Computed values

β-phase Si3N4(0001), clean and reconstructed, one impact of a neutral 25 eV Br atom, incident along the normal, aimed at a point 0.1 Å from the highest Si atom, on a line that passes 0.10 Å from Si 0.6 Å below the top and 1.66 Å from N at the top, slab at 0 K, depths below the host's highest atom, negative above it by r2SCAN molecular dynamics (remark: one trajectory, not a mean) => gain in potential energy (at 68.2 fs) 17.02 eV, gain in potential energy (at 106.8 fs) 15.60 eV, gain in potential energy (at 136.5 fs) 11.30 eV, gain in potential energy (at 164.2 fs) 7.93 eV, gain in potential energy (at 228.3 fs) 7.33 eV, gain in potential energy (at 269.9 fs) 6.23 eV
amorphous WO3, reaction W-O + HCl → W-Cl + H-O of one molecule with one W-O bond, at one 1.76 Å bond picked for a low product, with the attacked W bonded to 5 O, and the leaving O to 2 W at an angle of 126° to the bond by r2SCAN+rVV10 (remark: a learned potential made the glass; its cells are open ones, with large voids; the molecule splits at another bond first) => zero-point correction to the reaction energy (from the free gas and the empty glass) 0.15 eV
P diffusion away from the bulk at the Si-terminated CoSi2(111) surface, 2.0 P atoms/nm², from its most stable site 2.58 to 5.16 Å deep to that up to 2.58 Å deep by r2SCAN+rVV10 on rescaled rev-vdW-DF2 geometries (remark: not checked against measurements; the thin clean slab is slightly more stable with its upper planes slid; metastable, as a structure with a displaced host atom lies over 1 eV lower; a whole plane shifted sideways, so it may depend on the slab's size; the saddle leads to a state with a displaced host atom; not the effective barrier, as the route passes a lower minimum that would trap the atom) => energy of the saddle point relative to the starting site (without zero-point energy) 0.62 eV
Nb atom occupying an Ru site in amorphous Ru50Ta50, mean over sites by PBEsol on r2SCAN geometries (remark: not checked against measurements; a learned potential made the glass; only 1 site gave a value; sites were chosen for an easy hop of the host's atom) => binding energy to a neighbouring Ru vacancy (positive if they attract) 0.01 eV
inward H diffusion at Ru(10-10), the most weakly bound atom of an adsorbed layer of 14.4 H atoms/nm² (10 per cell), with the others left on the surface, from its most stable site up to 2.15 Å deep to that 2.15 to 4.3 Å deep by RPBE on rescaled rev-vdW-DF2 geometries (remark: not checked against measurements) => overall barrier (without zero-point energy) 0.66 eV
SiO2(101) (α-cristobalite, 4.9 single silanols/nm²), reaction O-SiCl3* + H2O2 → O-SiCl2(OOH)* + HCl (co-reactant's ligand exchange; following O-H* + SiCl4 → O-SiCl3* + HCl; the grafted Si is bonded to one O of the surface), 1.63 nm² cell by rev-vdW-DF2//r2SCAN+rVV10 (remark: r2SCAN+rVV10 missed its lab check on barriers) => activation barrier (from the adsorbed state) 0.79 eV, transition-state energy (relative to the separated reactants) 0.17 eV, reverse barrier (from the adsorbed products) 0.65 eV
polar orthorhombic (Pca21) ZrO2 with S on 1.56% of the anion sites, stress-free, Zr32O63S cell, uniform polarization reversal through the tetragonal structure by r²SCAN (remark: not checked against measurements) => energy of the reversed state relative to the start, with the dopants left in place 0.1 meV per formula unit, spontaneous polarization (half the charge switched along c) 54.0 μC/cm²
the aqueous cleavage of the Si-N bond of Si(NH2)2-NH in the ring Si(NH2)2NH(SiH2NH)3 (a cluster model of silicon nitride) by acid hydrolysis with H3O⁺, 3 further explicit waters, etchant at 1 mol/L, associative path by LC-ωPBE-D3(BJ)/SMD//B3LYP-D4 (remark: this method missed its lab check) => Gibbs energy of the third intermediate relative to the separated reactants (adduct, 25 °C) -43.2 kJ/mol, Gibbs energy of the fourth intermediate relative to the separated reactants (adduct, 25 °C) -41.9 kJ/mol, Gibbs energy of the fourth transition state relative to the separated reactants (Si-N breaks, 25 °C) -30.4 kJ/mol, Gibbs energy of the product complex relative to the separated reactants (25 °C) -105.0 kJ/mol
h-BN, N on the B site adjacent to Al at the B position (NB–AlB), at the measured lattice, charge 0 by r²SCAN => Bader charge of N (one atom 2.8 Å from the defect's centre) -2.24 e, Bader charge of N (one atom 3.0 Å from the defect's centre) -2.31 e, Bader charge of B (mean over 2 atoms 3.3 Å from the defect's centre) 2.21 e, Bader charge of B (mean over 2 atoms 3.4 Å from the defect's centre) 2.22 e, Bader charge of B (one atom 3.6 Å from the defect's centre) 2.21 e, Bader charge of B (one atom 3.7 Å from the defect's centre) 2.21 e
amorphous InGaZnO4 of low density (4.75 g/cm³), O atom (neighbours Ga at 1.86 Å (which has 4 O), In at 2.11 Å (5 O), In at 2.14 Å (4 O)), defect-free, quenched sample 7, 1 eV broadening, energy scale calibrated to ZnO's measured peak by r2SCAN with half a core hole (remark: such values missed their lab check; a learned potential made the glass) => onset of the O K-edge absorption (where the cross-section reaches 0.25 Mb) 531.80 eV, centroid of the O K-edge absorption (over 528 to 548 eV) 538.46 eV, peak energy of the O K-edge absorption (1st of 2 peaks) 534.7 eV, peak energy of the O K-edge absorption (2nd of 2 peaks) 537.1 eV
PbS(111) surface (Fm-3m, cubic), 17.3 Å slab, relaxed in the 1×1 cell, cut between atomic planes 1.73 Å apart, with Pb outermost on one side and S on the other, on the side cut with S outermost, for the outermost S atom by r²SCAN (remark: may depend on the slab's thickness) => outward displacement from the bulk site 0.17 Å, lateral displacement from the bulk site 0.00 Å, Bader charge -0.75 e, shortest S-Pb distance 2.754 Å, atomic magnetic moment 0.13 μB
amorphous Ga2O3, O atom (bonded to 3 Ga; 3.96 Å from the defect) at an O vacancy (charge +2; the missing O was bonded to 3 Ga; nearest metals Ga at 2.0 Å, Ga at 2.2 Å, Ga at 2.6 Å, Ga at 3.1 Å and Ga at 3.4 Å) by r²SCAN (remark: not checked against measurements; a learned potential made the glass; without the cell's charged background, about 0.2 eV higher per unit of positive charge; with the core hole its sign may differ) => initial-state O 1s binding-energy shift (relative to its element's mean in the defect-free film) 0.34 eV, initial-state O 1s binding-energy shift (relative to the same atom without the defect) -0.04 eV
shorted FeCAP made of (001)-oriented Pca21 ZrO2 and W(110) electrodes, 8 cation planes thick, bcc W strained to fit the film, abrupt single-domain model, polarization counted from cubic fluorite, with 1/2 H added for each outermost cation at its top interface, polarized away from the top interface, at the interface that the polarization points away from by r2SCAN+rVV10 (remark: not checked against measurements) => distance from the film's outermost cations to the electrode's first plane 2.82 Å, buckling of the electrode's first plane 0.24 Å, Bader charge of the nearer half of the electrode 4.57 e/nm², mean Bader charge of the film's outermost H -0.47 e, mean Bader charge of the film's outermost O -1.25 e, greatest height of the film's H beyond its outermost cations 1.69 Å
hydrogen-passivated Si(100)-2×1 surface with one hydrogen atom on each dimer atom, etch step H(g) → H (on the site's neighbour Si), with the surface's Si-Si parted (the first reaction of H• near the Sn-Si back bond of (*Si)2(*SiH)SnH; Sn in place of the reacting Si atom), 1.18 nm² cell by r2SCAN+rVV10 (remark: this method missed its lab check on barriers; another bond may react more easily; no saddle was found; semilocal DFT tends to lower or remove radicals' barriers) => activation barrier (from the start of the path) 0.00 eV
amorphous indium gallium zinc oxide with an atomic ratio of In:Ga:Zn = 3:1:2, O atom (bonded to 1 In, 1 Ga and 2 Zn; 3.01 Å from the defect) at an O vacancy with one H 4.0 Å away (charge -1; as H on metal; the missing O was bonded to 2 In and 2 Zn; the metals nearest to the vacant site are In at 1.3 Å, In at 1.7 Å, In at 2.8 Å, Zn at 3.8 Å and Ga at 3.8 Å) by LAK on r2SCAN geometries (remark: such values missed their lab check; a learned potential made the glass; metals trap two of the electrons, and in HSE06 such forms are almost never as stable as charge +1) => quadrupole coupling C_Q of ¹⁷O -2.54 MHz
reactant complex of the gas-phase ligand exchange Ta((CH3)3CN)(N(CH3)2)3 + BH3 → TaH((CH3)3CN)(N(CH3)2)2 + BH2N(CH3)2, singlet by ωB97X-D3(BJ) => B-N distance (bond that the reaction forms) 3.41 Å, B-N Mayer bond order (bond that the reaction forms) 0.00
Zn adatom at a close-packed V(110) step by transition-state theory on RPBE with PBEsol's prefactor (remark: the same calculation in r2SCAN+rVV10 missed its lab check on barriers; the program warned about an electronic state) => rate per path of descending the step by a hop (25 °C) 490000 s⁻¹, rate per path of descending the step by a hop (100 °C) 1.1e+07 s⁻¹, rate per path of descending the step by a hop (250 °C) 3.6e+08 s⁻¹, rate per path of descending the step by a hop (400 °C) 2.5e+09 s⁻¹
ZrO2 in the tetragonal P42/nmc structure with Mg replacing 6.25% of the cations, charge-balanced by vacancies on 3.12% of the O sites, clamped to the polar phase's (111) plane at 0% biaxial strain, in its own lowest orientation, one quasi-random Zr30Mg2O62 cell by HSE06 on r2SCAN+rVV10 geometries (remark: not checked against measurements) => highest filled level relative to the polar Pca21 film's (aligned at the anions) -0.20 eV, lowest empty level relative to the polar Pca21 film's (aligned at the anions) 0.14 eV
amorphous Ga-Zn oxide (Ga:Zn = 5:1), 60 Ga atoms, defect-free, quenched sample 3 by HSE06 on r2SCAN geometries (remark: such values missed their lab check; a learned potential made the glass) => mean size of the quadrupole coupling C_Q of ⁷¹Ga (over all) 18.4 MHz, mean size of the quadrupole coupling C_Q of ⁷¹Ga (over the 38 bonded to 4 O) 19.2 MHz, mean size of the quadrupole coupling C_Q of ⁷¹Ga (over the 20 bonded to 5 O) 17.5 MHz
wurtzite GaN with Be on 4.17% of the cation sites and Si on 4.17% of the cation sites, stress-free, one quasi-random Ga44Be2Si2N48 cell by r²SCAN (remark: not checked against measurements) => electromechanical coupling kt² 1.2 %
amorphous indium gallium zinc oxide with an atomic ratio of In:Ga:Zn = 1:4:1, O atom (bonded to 2 Ga and 1 Zn; 3.50 Å from the defect) at an O vacancy holding one H (charge -1; as H on metal; the missing O was bonded to 3 Ga and 1 Zn; nearest metals Ga at 1.5 Å, Ga at 1.8 Å, Zn at 2.2 Å, Ga at 2.4 Å and Zn at 3.4 Å) by HSE06 on r2SCAN geometries (remark: such values missed their lab check; a learned potential made the glass; it may ionize in a larger cell; metals trap two of the electrons, and in HSE06 such forms are almost never as stable as charge +1) => quadrupole coupling C_Q of ¹⁷O -5.21 MHz
bare, distorted (100) surface of cubic TaN, Si atom (bonded to 3 H and Si, and to N of the surface) of intact adsorbed Si2H6, coverage 0.65 per nm² by r2SCAN+rVV10 (remark: the thin slab distorts; the surface is metastable, as it has a lower form; at best metastable, as a reacted form is lower) => shortest bond length Si-H 1.56 Å, longest bond length Si-H 1.71 Å, bond length Si-Si 2.35 Å, bond length Si-N (to the surface) 1.75 Å, height above the adsorbate-free surface's top heavy atom 1.2 Å
alpha-Al2O3 (R-3c, rhombohedral), interstitial Mo (Mo_{i}), charge +1, spin 1/2, about Ci symmetry, nucleus: Al with 6 O at 1.84 to 1.98 Å, 3.69 Å from the atom with the most spin, mean of 2 alike by r2SCAN on HSE06 geometries (remark: the sign means little, as η is near 1) => quadrupole coupling eQVzz/h of ²⁷Al 2.76 MHz
A-type La2O3, Hf at the La position adjacent to F at the O position (HfLa–FO), in its lowest form at each charge by HSE06 (remark: not checked against measurements) => lowest principal value of the elastic dipole (positive if it expands the crystal) (charge +2, Fermi level at the valence band top) -6.7 eV, middle principal value of the elastic dipole (positive if it expands the crystal) (charge +2, Fermi level at the valence band top) -5.0 eV, highest principal value of the elastic dipole (positive if it expands the crystal) (charge +2, Fermi level at the valence band top) -1.6 eV